Computed values

- MoNiB2 (#62): LDA (remark: doubtful: it includes the strain energy of another functional's geometry) formation energy -0.45 eV per atom
- HfTaNb2S8 (#12), 2D sheet, layer count 1: rev-vdW-DF2 (remark: doubtful: it includes the strain energy of another functional's geometry) formation energy -1.28 eV per atom
- Sc2Au2Zn3 (C2/m): mBEEF (remark: doubtful: it includes the strain energy of another functional's geometry) formation energy -0.65 eV per atom
- ordered Ba1.5Sr1.5LaIn4 (#139): HSE06 formation energy -0.49 eV per atom